{"formula": "HfZrMoRh", "sg": "P4mm", "case": "neutral Mo vacancy, 32-atom cell, from the pure elements", "xc": "HSE06", "remark": "doubtful: it includes the strain energy of another functional's geometry", "ΔE_f [eV]": 2.1}
{"formula": "FeGe₃", "sg": "P1̄", "case": "neutral Ge vacancy defect (site 3 of 3), 32-atom cell, Fe-rich", "xc": "BEEF-vdW", "remark": "doubtful: it includes the strain energy of another functional's geometry", "ΔE_f [eV]": 1.3}
{"formula": "Ba5Au2Ga", "sg": "I4/mcm", "case": "neutral Ga vacancy, 32-atom cell, from the pure elements", "xc": "SevenNet-l3i5 (machine-learned potential)", "ΔE_f [eV]": 1.0}
{"formula": "LaZrNi₂Ge₂", "sg": "P3̄m1", "case": "neutral Ni antisite on the La site, 24-atom cell, from the pure elements", "xc": "PET-OMat-S (machine-learned potential)", "ΔE_f [eV]": 3.6}
{"formula": "MgCd₂ZnSe₄", "sg": "P4̄2m", "case": "neutral Se vacancy defect, 32-atom cell, from the pure elements", "xc": "HSE06", "remark": "doubtful: it includes the strain energy of another functional's geometry", "ΔE_f [eV]": 3.1}
{"formula": "YCu₆Ga₆", "sg": "C2/m", "case": "neutral Ga vacancy defect (site 2 of 3), 26-atom cell, from the pure elements", "xc": "r²SCAN", "ΔE_f [eV]": 1.4}
{"formula": "Ta5WMo6", "sg": "Immm", "case": "neutral N interstitial, 24-atom cell, from the pure elements", "xc": "PBEsol", "ΔE_f [eV]": -0.8}
{"formula": "MgYSn₂", "sg": "P4/mmm", "case": "neutral Sn antisite on the Y site, 32-atom cell, from the pure elements", "xc": "MACE-MPA-0 (machine-learned potential)", "ΔE_f [eV]": 2.5}
{"formula": "SrRhIrGe2", "sg": "I-4m2", "case": "neutral Ge vacancy, 25-atom cell, from the pure elements", "xc": "PET-MAD-S 1.6 (machine-learned potential)", "ΔE_f [eV]": 2.7}
{"formula": "LaYTiO₅", "sg": "P1", "case": "neutral Ti vacancy defect, 32-atom cell, from the pure elements", "xc": "PET-OMat-S+D3(BJ) (machine-learned potential)", "ΔE_f [eV]": 14.8}
{"formula": "Ti₂MnFe", "sg": "Fm3̄m", "case": "neutral Mn antisite on the Ti site, 32-atom cell, from the pure elements", "xc": "PBEsol", "ΔE_f [eV]": 0.7}
{"formula": "B₄P₂AsSb", "sg": "R3m", "case": "neutral Sb vacancy defect, 72-atom cell, from the pure elements", "xc": "r²SCAN", "ΔE_f [eV]": 2.9}
{"formula": "YFe₃Ni₂", "sg": "P6/mmm", "case": "neutral Y vacancy defect, 36-atom cell, from the pure elements", "xc": "PBEsol", "ΔE_f [eV]": 4.7}
{"formula": "ZrRu₂Sn", "sg": "P4/mmm", "case": "neutral Ru antisite on the Sn site, 32-atom cell, from the pure elements", "xc": "PET-OMat-S (machine-learned potential)", "ΔE_f [eV]": 1.9}
{"formula": "In2Al2N3P", "sg": "Pm", "case": "neutral In-on-P antisite (next to 2 Al and 2 In), 32-atom cell, from the pure elements", "xc": "HSE06", "remark": "doubtful: it includes the strain energy of another functional's geometry", "ΔE_f [eV]": 2.8}
{"formula": "HfTiN", "sg": "P3m1", "case": "neutral Hf vacancy defect, 27-atom cell, from the pure elements", "xc": "PBEsol", "ΔE_f [eV]": 3.6}
{"formula": "SbTeCl", "sg": "P3m1", "case": "neutral Cl vacancy defect, 27-atom cell, from the pure elements", "xc": "r2SCAN+D4", "remark": "doubtful: it includes the strain energy of another functional's geometry", "ΔE_f [eV]": 2.2}
{"formula": "NiCu₃", "sg": "C2/m", "case": "neutral Cu vacancy defect (site 2 of 3), 32-atom cell, Ni-rich", "xc": "LDA", "remark": "doubtful: it includes the strain energy of another functional's geometry", "ΔE_f [eV]": 1.7}
{"formula": "YSc₄AlN₆", "sg": "Pm", "case": "neutral Y antisite on the Sc site (site 1 of 4), 24-atom cell, from the pure elements", "xc": "vdW-DF-cx", "remark": "doubtful: it includes the strain energy of another functional's geometry", "ΔE_f [eV]": 1.1}
{"formula": "Hf6NbC4N3", "sg": "Cm", "case": "neutral N-on-C antisite (site 1 of 4), 42-atom cell, from the pure elements", "xc": "r²SCAN", "remark": "doubtful: it includes the strain energy of another functional's geometry", "ΔE_f [eV]": -1.9}
{"formula": "K₂PbHfSe₄", "sg": "P2/m", "case": "neutral Pb vacancy defect, 32-atom cell, from the pure elements", "xc": "PBEsol", "ΔE_f [eV]": 2.6}
{"formula": "Sn₂Pt₂S₃Se₅", "sg": "P3m1", "case": "neutral Sn interstitial, 48-atom cell, from the pure elements", "xc": "r2SCAN+rVV10", "ΔE_f [eV]": 0.9}
{"formula": "TaW₂Mo", "sg": "Pmmm", "case": "neutral W vacancy defect (next to 4 Ta and 4 W), 32-atom cell, from the pure elements", "xc": "PBEsol", "ΔE_f [eV]": 3.9}
{"formula": "Mg₃ZnO₄", "sg": "C2/m", "case": "neutral Zn antisite on the Mg site (site 2 of 3), 32-atom cell, from the pure elements", "xc": "PBEsol", "ΔE_f [eV]": 2.6}
{"formula": "Ba₄BiI₅", "sg": "Immm", "case": "neutral I vacancy defect (4-fold site), 30-atom cell, from the pure elements", "xc": "HSE06", "remark": "doubtful: it includes the strain energy of another functional's geometry", "ΔE_f [eV]": 3.8}
{"formula": "NpOSe", "sg": "P4/nmm", "case": "neutral Np vacancy defect, 24-atom cell, from the pure elements", "xc": "r²SCAN", "remark": "doubtful: it includes the strain energy of another functional's geometry", "ΔE_f [eV]": 7.4}
{"formula": "GaAl5", "sg": "P-3m1", "case": "neutral Al-on-Ga antisite, 24-atom cell, Ga-rich", "xc": "PBEsol", "ΔE_f [eV]": 0.0}
{"formula": "Fe₄RhPt", "sg": "F4̄3m", "case": "neutral Fe antisite on the Pt site, 24-atom cell, from the pure elements", "xc": "SOGGA11", "remark": "doubtful: it includes the strain energy of another functional's geometry", "ΔE_f [eV]": 0.8}
{"formula": "HgGa₂S₂Se₂", "sg": "P1", "case": "neutral Ga vacancy defect (site 1 of 2), 35-atom cell, from the pure elements", "xc": "r2SCAN+D4", "remark": "doubtful: it includes the strain energy of another functional's geometry", "ΔE_f [eV]": 4.7}
{"formula": "Cd₅HgSe₅Te", "sg": "Cm", "case": "neutral Se vacancy defect (site 5 of 5), 36-atom cell, from the pure elements", "xc": "PBEsol", "ΔE_f [eV]": 2.0}
{"formula": "BaLa₃Ag₄", "sg": "P4/mmm", "case": "neutral Ag vacancy defect, 32-atom cell, from the pure elements", "xc": "r²SCAN", "ΔE_f [eV]": 1.0}
{"formula": "ZrNbTe₄", "sg": "P3̄m1", "case": "neutral interstitial H atom, 24-atom cell, from the pure elements", "xc": "r²SCAN", "remark": "doubtful: it includes the strain energy of another functional's geometry", "ΔE_f [eV]": 0.2}